First-principles data

Calculations on MgHf₂Zr₃ (space group P4/mmm, #123) with r²SCAN yield an unscreened Drude plasma energy of 3.91 eV, a smallest principal value of unscreened ħω_p of 2.97 eV, a first (lowest) plasmon energy of 16.04 eV, a LSPR quality factor −ε′/ε″ (λ = 633 nm) of 0.21, a solar absorptance of an opaque sample of 38 % and a visible light transmittance of a 10 nm film of 23 %.
With r²SCAN, we obtain for YScNi₂ (space group Amm2, #38) an unscreened Drude plasma energy of 4.07 eV, a smallest principal value of unscreened ħω_p of 2.91 eV, a first (lowest) plasmon energy of 7.56 eV, a LSPR quality factor −ε′/ε″ (λ = 633 nm) of 0.21, a solar absorptance of an opaque sample of 40 % and a visible light transmittance of a 10 nm film of 25 %.
With r²SCAN, we obtain for NdPtGa (space group Pnma, #62) an unscreened Drude plasma energy of 3.63 eV, a smallest principal value of unscreened ħω_p of 2.98 eV, a first (lowest) plasmon energy of 14.05 eV, a LSPR quality factor −ε′/ε″ (λ = 633 nm) of 0.28, a solar absorptance of an opaque sample of 40 % and a visible light transmittance of a 10 nm film of 33 %.
Calculations on La₆PtS₅ (space group C2/m, #12) with r2SCAN+rVV10 yield an unscreened Drude plasma energy of 1.89 eV, a smallest principal value of unscreened ħω_p of 1.76 eV, a first (lowest) plasmon energy of 11.86 eV, a LSPR quality factor −ε′/ε″ (λ = 633 nm) of 0.85, a solar absorptance of an opaque sample of 49 % and a visible light transmittance of a 10 nm film of 76 %.
Calculations on PuNi3-type YNi₃ with r²SCAN yield an unscreened Drude plasma energy of 2.82 eV, a smallest principal value of unscreened ħω_p of 2.57 eV, a first (lowest) plasmon energy of 10.35 eV, a LSPR quality factor −ε′/ε″ (λ = 633 nm) of 0.27, a solar absorptance of an opaque sample of 36 % and a visible light transmittance of a 10 nm film of 21 %.
Calculations on Cu₃FeS₈ (space group R-3, #148) with r²SCAN yield an unscreened Drude plasma energy of 3.33 eV, a smallest principal value of unscreened ħω_p of 3.24 eV, a solar absorptance of an opaque sample of 63 %, a visible light transmittance of a 10 nm film of 55 %, a width of the hyperbolic region of 0.00 eV and an avg. Im ε_inter for λ from 800 to 2500 nm of 11.
With r²SCAN, we obtain for In2Ga9Sn (space group P4/mmm) an unscreened Drude plasma energy of 10.11 eV, a smallest principal value of unscreened ħω_p of 9.92 eV, a first (lowest) plasmon energy of 13.01 eV, a LSPR quality factor −ε′/ε″ (λ = 633 nm) of 2.4, a solar absorptance of an opaque sample of 9 % and a visible light transmittance of a 10 nm film of 9 %.
With r²SCAN, we obtain for TiOsP (space group P-62m) an unscreened Drude plasma energy of 2.82 eV, a smallest principal value of unscreened ħω_p of 2.00 eV, a first (lowest) plasmon energy of 23.39 eV, a solar absorptance of an opaque sample of 46 %, a visible light transmittance of a 10 nm film of 18 % and a width of the hyperbolic region of 0.00 eV.
With r²SCAN, we obtain for NpFe₂Si₂ (space group I4/mmm, #139) an unscreened Drude plasma energy of 2.29 eV, a first (lowest) plasmon energy of 16.80 eV, a solar absorptance of an opaque sample of 47 %, a visible light transmittance of a 10 nm film of 29 % and an avg. Im ε_inter for λ from 800 to 2500 nm of 36.
With r2SCAN+rVV10, we obtain for Ba₂CuSb₃ (space group Fmmm, #69) an unscreened Drude plasma energy of 2.44 eV, a smallest principal value of unscreened ħω_p of 1.15 eV, a first (lowest) plasmon energy of 10.80 eV, a solar absorptance of an opaque sample of 56 %, a visible light transmittance of a 10 nm film of 32 % and a width of the hyperbolic region of 0.00 eV.
Calculations on Sn₃AsTe₂ (space group I4/mmm, #139) with r2SCAN+rVV10 yield an unscreened Drude plasma energy of 4.52 eV, a smallest principal value of unscreened ħω_p of 2.96 eV, a first (lowest) plasmon energy of 15.20 eV, a LSPR quality factor −ε′/ε″ (λ = 633 nm) of 0.44, a solar absorptance of an opaque sample of 32 % and a visible light transmittance of a 10 nm film of 12 %.
With r²SCAN, we obtain for LaTcSiN (space group P4/nmm) an unscreened Drude plasma energy of 3.67 eV, a smallest principal value of unscreened ħω_p of 1.71 eV, a first (lowest) plasmon energy of 14.53 eV, an onset of interband transitions of 0.30 eV, a solar absorptance of an opaque sample of 54 % and a visible light transmittance of a 10 nm film of 33 %.
Calculations on Ba2BiPtO6 (space group Fm-3m) with r²SCAN yield an unscreened Drude plasma energy of 3.30 eV, a first (lowest) plasmon energy of 1.30 eV, an optical transparency window width ΔE above the plasmon of 0.25 eV, a solar absorptance of an opaque sample of 64 %, a visible light transmittance of a 10 nm film of 62 % and an avg. Im ε_inter for λ from 800 to 2500 nm of 2.8.
Calculations on Pt₃Ga (space group P4/mbm, #127) with r²SCAN yield an unscreened Drude plasma energy of 3.60 eV, a smallest principal value of unscreened ħω_p of 3.19 eV, a solar absorptance of an opaque sample of 40 %, a visible light transmittance of a 10 nm film of 13 %, a width of the hyperbolic region of 0.00 eV and an avg. Im ε_inter for λ from 800 to 2500 nm of 38.
With r²SCAN, we obtain for Y₆Si₅ (space group Ibam, #72) an unscreened Drude plasma energy of 1.70 eV, a smallest principal value of unscreened ħω_p of 1.29 eV, a first (lowest) plasmon energy of 14.62 eV, a solar absorptance of an opaque sample of 51 %, a visible light transmittance of a 10 nm film of 27 % and a width of the hyperbolic region of 0.00 eV.
Calculations on CaSi₂ (space group P4₃32, #212) with r²SCAN yield an unscreened Drude plasma energy of 1.77 eV, a first (lowest) plasmon energy of 14.45 eV, a solar absorptance of an opaque sample of 53 %, a visible light transmittance of a 10 nm film of 19 % and an avg. Im ε_inter for λ from 800 to 2500 nm of 6.8.
Calculations on SrLaZn₂ (space group P4/mmm, #123) with r²SCAN yield an unscreened Drude plasma energy of 4.04 eV, a smallest principal value of unscreened ħω_p of 2.64 eV, a first (lowest) plasmon energy of 11.40 eV, a LSPR quality factor −ε′/ε″ (λ = 633 nm) of 0.41, a solar absorptance of an opaque sample of 37 % and a visible light transmittance of a 10 nm film of 27 %.
Calculations on YMg₂Pd₉ (space group R-3m, #166) with r²SCAN yield an unscreened Drude plasma energy of 3.82 eV, a smallest principal value of unscreened ħω_p of 3.15 eV, a first (lowest) plasmon energy of 8.68 eV, a LSPR quality factor −ε′/ε″ (λ = 633 nm) of 0.53, a solar absorptance of an opaque sample of 33 % and a visible light transmittance of a 10 nm film of 27 %.
With r²SCAN, we obtain for Ca₂Zn₆Sn₃ (space group P-62m, #189) an unscreened Drude plasma energy of 3.18 eV, a smallest principal value of unscreened ħω_p of 2.53 eV, a first (lowest) plasmon energy of 12.49 eV, a solar absorptance of an opaque sample of 45 %, a visible light transmittance of a 10 nm film of 12 % and a width of the hyperbolic region of 0.00 eV.
With r²SCAN, we obtain for ordered Zr₀.₅Ti₀.₅Ga (space group P4/mmm, #123) an unscreened Drude plasma energy of 4.18 eV, a first (lowest) plasmon energy of 15.91 eV, a solar absorptance of an opaque sample of 45 %, a visible light transmittance of a 10 nm film of 28 % and an avg. Im ε_inter for λ from 800 to 2500 nm of 33.
With r²SCAN, we obtain for ScPd14Te (space group P4/mmm) an unscreened Drude plasma energy of 3.06 eV, a smallest principal value of unscreened ħω_p of 2.80 eV, a LSPR quality factor −ε′/ε″ (λ = 633 nm) of 0.43, a solar absorptance of an opaque sample of 34 %, a visible light transmittance of a 10 nm film of 24 % and a width of the hyperbolic region of 0.00 eV.
With r2SCAN+rVV10, we obtain for GaMo₃Te₃ (space group P6₃/m, #176) an unscreened Drude plasma energy of 1.59 eV, a smallest principal value of unscreened ħω_p of 0.21 eV, a first (lowest) plasmon energy of 0.57 eV, an onset of interband transitions of 1.14 eV, an optical transparency window width ΔE above the plasmon of 0.56 eV and a solar absorptance of an opaque sample of 52 %.
With r²SCAN, we obtain for ordered Sr₀.₅Ca₀.₅Sn₃ (space group R-3m, #166) an unscreened Drude plasma energy of 3.37 eV, a smallest principal value of unscreened ħω_p of 3.32 eV, a first (lowest) plasmon energy of 12.72 eV, a LSPR quality factor −ε′/ε″ (λ = 633 nm) of 0.62, a solar absorptance of an opaque sample of 29 % and a visible light transmittance of a 10 nm film of 16 %.
With r²SCAN, we obtain for ordered Zr₀.₂₅Ti₀.₇₅N (space group Pm-3m, #221) an unscreened Drude plasma energy of 7.57 eV, a first (lowest) plasmon energy of 2.70 eV, an optical transparency window width ΔE above the plasmon of 0.00 eV, a LSPR quality factor −ε′/ε″ (λ = 633 nm) of 4.1, a solar absorptance of an opaque sample of 23 % and a visible light transmittance of a 10 nm film of 74 %.
With r²SCAN, we obtain for Sc₅HfRh₆ (space group Cmmm, #65) an unscreened Drude plasma energy of 4.74 eV, a smallest principal value of unscreened ħω_p of 4.68 eV, a first (lowest) plasmon energy of 11.40 eV, a LSPR quality factor −ε′/ε″ (λ = 633 nm) of 0.44, a solar absorptance of an opaque sample of 44 % and a visible light transmittance of a 10 nm film of 46 %.
Calculations on Y₂Sc₂BiSb (space group I4mm, #107) with r2SCAN+rVV10 yield an unscreened Drude plasma energy of 2.75 eV, a smallest principal value of unscreened ħω_p of 2.07 eV, a first (lowest) plasmon energy of 14.46 eV, a solar absorptance of an opaque sample of 58 %, a visible light transmittance of a 10 nm film of 46 % and a width of the hyperbolic region of 0.00 eV.
With r²SCAN, we obtain for La3Rh2Ge4 (space group C2/m) an unscreened Drude plasma energy of 2.75 eV, a smallest principal value of unscreened ħω_p of 2.07 eV, a first (lowest) plasmon energy of 14.38 eV, a solar absorptance of an opaque sample of 48 %, a visible light transmittance of a 10 nm film of 30 % and a width of the hyperbolic region of 0.00 eV.
Calculations on Ta₄W₃ (space group R-3m, #166) with r²SCAN yield an unscreened Drude plasma energy of 7.30 eV, a smallest principal value of unscreened ħω_p of 7.18 eV, a first (lowest) plasmon energy of 23.84 eV, a solar absorptance of an opaque sample of 35 %, a visible light transmittance of a 10 nm film of 21 % and a width of the hyperbolic region of 0.00 eV.
Calculations on HfZrRh2 (space group Amm2) with r²SCAN yield an unscreened Drude plasma energy of 4.28 eV, a smallest principal value of unscreened ħω_p of 3.34 eV, a first (lowest) plasmon energy of 13.85 eV, a solar absorptance of an opaque sample of 43 %, a visible light transmittance of a 10 nm film of 22 % and a width of the hyperbolic region of 0.00 eV.
Calculations on Zr₃PN₆ (space group Cmc2₁, #36) with r²SCAN yield an unscreened Drude plasma energy of 2.43 eV, a smallest principal value of unscreened ħω_p of 0.57 eV, a first (lowest) plasmon energy of 13.37 eV, a solar absorptance of an opaque sample of 71 %, a visible light transmittance of a 10 nm film of 78 % and a width of the hyperbolic region of 1.06 eV.
With r²SCAN, we obtain for MgHfIrPd (space group F-43m, #216) an unscreened Drude plasma energy of 5.86 eV, a first (lowest) plasmon energy of 13.61 eV, a LSPR quality factor −ε′/ε″ (λ = 633 nm) of 0.75, a solar absorptance of an opaque sample of 37 %, a visible light transmittance of a 10 nm film of 48 % and an avg. Im ε_inter for λ from 800 to 2500 nm of 35.
Calculations on Sr2PdAu3Bi4 (space group P-4m2) with r2SCAN+rVV10 yield an unscreened Drude plasma energy of 3.49 eV, a smallest principal value of unscreened ħω_p of 2.35 eV, a first (lowest) plasmon energy of 11.32 eV, a solar absorptance of an opaque sample of 45 %, a visible light transmittance of a 10 nm film of 28 % and a width of the hyperbolic region of 0.00 eV.